DFT results

r2SCAN on r2SCAN+rVV10 geometries predicts that an N atom (bonded to 2 C and Si) of intact adsorbed SiH3(NiPr2) on clean β-Si3N4(0001) slab (adsorbate coverage of 0.67 per nm²) (remark: the surface is metastable, as it has a lower form; at best metastable, as a reacted form is lower) has a net Bader charge of the nitrogen atom in the ground state of -1.55 e, a q_Bader(N) with the core hole (hole charge included) of -1.33 e and a screening electrons gained by the adsorbate with the core hole (Bader count, which overstates charge transfer) of 0.18. r2SCAN on r2SCAN+rVV10 geometries predicts that an N atom (bonded to 2 C and Hf, and to Si of the surface) of intact adsorbed Hf(NEt2)4 on amorphous SiO2 surface with F at an areal density of 4.1 atoms/nm² (adsorbate coverage of 0.69 per nm²) (remark: one small patch, and a learned potential made the glass; the surface is metastable, as it has a lower form) has a net Bader charge of the nitrogen atom in the ground state of -1.44 e, a q_Bader(N) with the core hole (hole charge included) of -1.28 e and a screening electrons gained by the adsorbate with the core hole (Bader count, which overstates charge transfer) of 0.15. r2SCAN gives the O–Y complex (ON–YAl) in wurtzite aluminum nitride (q = -1) a q_Bader(N) for one atom 3.3 Å from the defect center of -2.42 e, a mean Bader charge on 2 N atoms at 3.5 Å from the defect centre of -2.41 e, a mean Bader charge on 2 Al atoms at 3.7 Å from the defect centre of 2.39 e, a q_Bader(Al) for one atom 4.1 Å from the defect center of 2.40 e and a q_Bader(N) for one atom 4.5 Å from the defect center of -2.39 e. r2SCAN on r2SCAN+rVV10 geometries gives a surface N atom (bonded to 3 Ta, and to Mo of the adsorbate; 0.1 Å above the adsorbate-free surface's top heavy atom) beside the adsorbed product of the step N-H* + MoO2Cl2 → N-MoO2Cl* + HCl on θ-TaN(0001), with a full layer of NH in the places of the next N (adsorbate coverage of 1.12 per nm²) (remark: an idealized termination; the program warned about the relaxation's electronic state; the product may have lower forms) a net Bader charge of the nitrogen atom in the ground state of -1.45 e and a q_Bader(N) with the core hole (hole charge included) of -1.26 e.